DFT results

1. MnO [R-3m]: PBEsol+U largest spin moment on one atom 4.509 μB; vs experiment: ordered moment = 4.45 μB (AF rB1 (rhombohedrally distorted B1), for Mn)
2. GaIn₅N₆ [P31m], (10-10) face, 10.4 Å thick layer: optB88-vdW theoretical smallest direct gap 0.432 eV
3. HfSSe, neutral Se-on-S antisite defect (Se_S) (site 1 of 3) in a sheet, 27-atom supercell: DFT-LDA ionization energy 5.78 eV
4. ordered In₀.₅Ga₀.₅S, 2D sheet: PW91 (remark: doubtful) ionization energy 6.46 eV
5. ordered W₀.₅Mo₀.₅N [P3m1], (11-20) face, 8.7 Å thick layer: DFT-LDA work function 4.48 eV
6. MnFeO3 [R3c]: LAK (remark: not the ground state; doubtful: it includes the strain energy of another functional's geometry) formation energy -1.94 eV per atom
7. hcp Ag [P6₃/mmc], (0001) face, 4.7 Å thick layer: vdW-DF-C09 surface energy 1.28 J/m²; vs experiment: Ag (Fm-3m): mean surface energy = 1.14 J/m² (crystal-vapor)
8. CdHgZnTe3 [Imm2], (010) surface, 11.4 Å film: GGA-PBE surface energy 0.18 J/m²
9. Al₂NiPt [P2₁], (100) face, 4.7 Å thick layer: GGA-PBEsol density of states within about 0.2 eV of the Fermi level 0.562 states/eV per atom
10. Ta₂CaPbO₆ [I-42m], N replacing O (N_O) (2-fold site), doped with 8.33% nitrogen: r²SCAN density of states within about 0.4 eV of the Fermi level 0.299 states/eV per atom
11. B2 AlNi [Pm-3m]: r²SCAN density of states within about 0.4 eV of the Fermi level 0.418 states/eV per atom
12. Al₅In₂AsSb₆ [P1]: GGA-PBEsol lattice constant a 4.386 Å, lattice constant b 9.746 Å, lattice constant c 10.69 Å